Computed values

- bare Co(0001), surface Co atom (bonded to 9 Co, and to Al of the adsorbate; 0.1 Å above the adsorbate-free surface's top heavy atom; one of 2 alike) beside intact adsorbed AlEt3, coverage 1.19 per nm²: PBEsol ΔSCF on r2SCAN+rVV10 geometries (remark: its lab check passed, but had no case like this; partly dissociated, with a bond stretched by over 18%; its calibration, in a metal, may not carry over; at best metastable, as a reacted form is lower; about the mean of a spin-split line) Co 2p3/2 binding energy (referenced to the Fermi level, calibrated to one measured line) 778.21 eV